Calculated properties

Q: What does PBE give for SnSiO4 in Cmmm, orthorhombic ([100], [001] shear strain component = +5.4%)?
A: The min. optical phonon freq. at Γ (imag. as negative) is 138.2 cm⁻¹.

Q: What does EAM (force field) give for CoPtPd2Ni4 in P4mm, tetragonal?
A: The min. optical phonon freq. at Γ (imag. as negative) is 103.5 cm⁻¹.

Task: estimate the PET-OMat-S (machine-learned potential) result for MnSnO3 in R3c.
Answer: min. optical phonon freq. at Γ (imag. as negative) 138.9 cm⁻¹

Task: estimate the PBE result for HfGeO4 in Cmmm.
Answer: min. optical phonon freq. at Γ (imag. as negative) 138.1 cm⁻¹, mean electronic dielectric constant ε_∞ 4.709 and orientationally averaged refractive index in the long-wavelength limit 2.170

Task: estimate the PET-OMAD-S (machine-learned potential) result for Hf2SiGe in Pmmm, orthorhombic.
Answer: min. optical phonon freq. at Γ (imag. as negative) 82.75 cm⁻¹

Task: estimate the r2SCAN result for a nanosheet of Ta3NbS8 (in-plane ε_xx = ε_yy = +1%).
Answer: min. optical phonon freq. at Γ (imag. as negative) 96.83 cm⁻¹

Q: What does PBE give for Al4PAs3 in Amm2, orthorhombic?
A: The min. optical phonon freq. at Γ (imag. as negative) is 74.70 cm⁻¹.

As measured, unstrained Si3N4 (amorphous) has an electronic permittivity of 4.2 and a refractive index of 2 (transparent range).
Task: estimate the PBEsol result for willemite-II Si3N4 in I-43d (-4.5% biaxial strain in the (110) plane).
Answer: min. optical phonon freq. at Γ (imag. as negative) 256.1 cm⁻¹, mean electronic dielectric constant ε_∞ 4.705 and orientationally averaged refractive index in the long-wavelength limit 2.169

Q: What does PBE give for BiCuSeO in P4/nmm, tetragonal (4 GPa)?
A: The min. optical phonon freq. at Γ (imag. as negative) is 56.41 cm⁻¹.

Q: What does PBEsol give for Be5S4Se in I-4m2, tetragonal?
A: The min. optical phonon freq. at Γ (imag. as negative) is 115.2 cm⁻¹.

Q: What does SevenNet-0 (machine-learned potential) give for CePbIn2O6 in R32, rhombohedral?
A: The min. optical phonon freq. at Γ (imag. as negative) is -148.0 cm⁻¹.

Q: What does CHGNet 0.3.0 (machine-learned potential) give for PbTe in P6_3/mmc, hexagonal (ε_biax = -3% in the (0001) plane)?
A: The min. optical phonon freq. at Γ (imag. as negative) is 18.43 cm⁻¹.

Task: estimate the PET-OMAD-S+D3(BJ) (machine-learned potential) result for In3GaSe4 in P3m1, trigonal (-0.5% strain applied along the [0001] axis).
Answer: min. optical phonon freq. at Γ (imag. as negative) 22.29 cm⁻¹

Q: What does PET-OMat-S (machine-learned potential) give for Mg3ZnN in Pm-3m, cubic?
A: The min. optical phonon freq. at Γ (imag. as negative) is 145.1 cm⁻¹.

Task: estimate the PET-OMAD-S (machine-learned potential) result for LiCaAgAl in F-43m, cubic (7.5 GPa).
Answer: min. optical phonon freq. at Γ (imag. as negative) 148.8 cm⁻¹

Q: What does PBE+D3(BJ) give for 1T-HfSe2 in P-3m1, trigonal (ε_biax = -1% in the (0001) plane)?
A: The min. optical phonon freq. at Γ (imag. as negative) is 93.12 cm⁻¹.